DFT results

With r²SCAN+rVV10, we obtain for a (112̄0)-oriented Pb₃Se₂Te surface [P3̄m1] (t_film = 4.4 Å) (remark: doubtful: it includes the strain energy of another functional's geometry) a surface energy of 0.34 J/m².

With HSE06, we obtain for HgCd₂SnSe₄ [I4̄] a volume of 31.4 Å³ per atom.

Calculations on NbPt3 [Pmmn] with LDA yield a calculated band gap of 0.00 eV.

Calculations on the neutral Oᵢ defect in TiLa₂MgO₆ [C2/m] (30-site supercell) with HSE06 yield a largest shift of a host atom of 0.550 Å.

Calculations on a (110)-oriented AgZr₂Sc₂ surface [I4/mmm] (t_film = 9.0 Å) with r²SCAN+D3(BJ) yield a surface energy of 1.60 J/m².

With r2SCAN, we obtain for Ge substituting for Al in ZrCo2Al [Fm-3m] (1 in 8) a lattice constant a of 6.044 Å, a mean distance from the doped site to its 8 nearest neighbours of 2.618 Å and a change in volume per atom of -0.022 %.

With r²SCAN+D3(BJ), we obtain for a sheet of HfZrSSe3 [Cm] (3 layers) a calculated smallest direct gap of 0.881 eV.

Calculations on the neutral Nb_Ir defect (next to 11 Ir and 1 Nb) in Ir₈Nb [I4/mmm] (27-atom simulation cell, Nb-rich chemical potentials) with rVV10 (remark: doubtful: it includes the strain energy of another functional's geometry) yield a formation energy of -0.90 eV.

Calculations on the neutral Nb_Mo defect in MoNbSe₄ [R3m] (24-atom simulation cell, with respect to the elemental phases) with rev-vdW-DF2 (remark: doubtful: it includes the strain energy of another functional's geometry) yield a formation energy of -0.68 eV.

Calculations on HoSI [Pmmn] with r²SCAN+D3(BJ) yield a volume of 33.9 Å³ per atom.

Calculations on the S_P defect in CdGePAs [Cc] (substitution level 1/8) with PBEsol yield a substitution energy of 0.07 eV.

Calculations on K₂SBr₃Cl₃ [Fmm2] with HSE06 yield a formation energy of -0.89 eV per atom.

With r2SCAN, we obtain for the neutral Oᵢ defect in Ga₂Pd₄HfSc [P6̄m2] (32-atom simulation cell, with respect to the elemental phases) a formation energy of -2.71 eV.

Calculations on a (100)-oriented Au₄Ba₃ surface [Immm] (t_film = 10.9 Å) with HSE06 yield a density of states within about 0.2 eV of the Fermi level of 0.515 states/eV per atom.

Calculations on GaTa₄Te₄Se₄ [F4̄3m] with HISS yield a density of states within about 0.4 eV of the Fermi level of 0.551 states/eV per atom.

With PET-OMAD-S (machine-learned potential), we obtain for the W_Hf defect in Hf₂Si [I4/mcm] (substitution level 1/16) a substitution energy of 0.94 eV.